1. monoclinic Na2(HF2)F2 (P2/m): r2SCAN+rVV10 (remark: the magnetic order is undecided) magnetic moment 0.1 μ_B/atom
2. monoclinic Cr2WTe6 (P21/m): DFT-PBE magnetic moment 0.0 μ_B/atom
3. triclinic (H3O)H2SO4(HSO4)·H2O (P1): DFT (r2SCAN) magnetic moment 0.0 μ_B/atom
4. rhombohedral Cs4MgSb2 (R-3m): DFT-PBE magnetic moment 0.0 μ_B/atom
5. Ac6PtI10 (P-1): r2SCAN+rVV10 magnetic moment 0.0 μ_B/atom
6. β-ZnC2O4: DFT (r2SCAN) magnetic moment 0.0 μ_B/atom
7. orthorhombic Ta2VCo (Amm2): DFT (r2SCAN) (remark: the magnetic order is undecided) magnetic moment 0.0 μ_B/atom
8. monoclinic Rh2In11 (Pm): DFT (r2SCAN) magnetic moment 0.0 μ_B/atom